DFT results

1. the gas-phase reaction BiBr2 → BiBr + Br: a collision-limit estimate on PBE0-D3(BJ) (remark: not checked against measurements; spin-orbit coupling is treated only roughly) log10(k∞,max/s⁻¹) at 200 °C -8.8, log10(k∞,max/s⁻¹) at 300 °C -4.6, log10(k∞,max/s⁻¹) at 400 °C -1.7
2. metal-to-metal interface of fcc Cu(111) with an interfacial C dose of 7.5 × 10¹⁴ at/cm², sequence given from the bottom, parallel close-packed rows, twinned leads: r2SCAN + Landauer transport (remark: this method missed its lab check on sharp joins of pure metals; an idealized interface; a lower structure may exist) specific resistance (resistance × area) 0.567 fΩ m², 1 − T̄ (T̄ = mean electron transmission probability) 38.8 %, Landauer conductance divided by cross-sectional area 0.6833 ×10¹⁵ S/m²
3. amorphous InGaZnO4 (cooled at 270 K/ps), Ga atom (bonded to 4 O; 3.37 Å from the defect) at interstitial H (charge -1; as H on metal; nearest metals In at 1.8 Å, In at 2.8 Å, Zn at 3.1 Å, Ga at 3.1 Å and Zn at 3.3 Å): LAK on r2SCAN geometries (remark: such values missed their lab check; a learned potential made the glass; usually not the lowest form at this charge) gallium-71 quadrupolar coupling C_Q -21.5 MHz
4. isolated C⁰–Ne⁰ atom pair, lowest electronic state found, relative to the separated-atom limit: scalar-relativistic CCSD(T) (remark: not checked against measurements) energy relative to the separated atoms at R = 0.07 Å 7916.9 eV, energy relative to the separated atoms at R = 0.1 Å 4736.2 eV, energy relative to the separated atoms at R = 0.125 Å 3329.8 eV, energy relative to the separated atoms at R = 0.15 Å 2445.2 eV, energy relative to the separated atoms at R = 0.2 Å 1451.1 eV, energy relative to the separated atoms at R = 0.25 Å 953.0 eV
5. L12 ScGa₃, r2SCAN-optimized geometry: DFT (PBEsol) ⟨vF⟩ 8.94 ×10⁵ m/s
6. Al (Fm-3m), free-standing 0.23 nm thick (111) film, 1 atomic layer: PBEsol on rescaled r2SCAN geometries (remark: not checked against measurements) formation energy per atom relative to the parent bulk crystal at 0 K 0.904 eV/atom, (E − E_bulk)/A at 0 K (A the nominal surface area) 1.04 J m-2
7. amorphous WO₃ slab with a surface OH density of 4.1 per nm², modeling the native oxide on tungsten, reaction Ru(tmm)(CO)3 → Ru(tmm)(CO)2* + CO (Ru(tmm)(CO)3 = tricarbonyl(trimethylenemethane)ruthenium) at a full inhibitor layer of butylphosphonic acid (bound by BuPO3H2 + OH* → PC4H10O3* + H2O; 1.4 per nm²), 1.46 nm² surface unit cell: r2SCAN+rVV10 (remark: not checked against measurements; an unconfirmed saddle; one patch of a glass that a learned potential made) ETS relative to the separated reactants 0.99 eV, Ea from the adsorbed state 1.73 eV, transition-state energy difference between the inhibited and uninhibited surfaces (inhibited − uninhibited, each at its best site) 0.05 eV
8. dissociative electron attachment to gas-phase HfCl₂(OH)₂ yielding Cl⁻ and HfCl(OH)₂: r2SCAN-D4//ωB97X-D3(BJ) (remark: not checked against measurements) thermochemical threshold Eth(0 K) 1.74 eV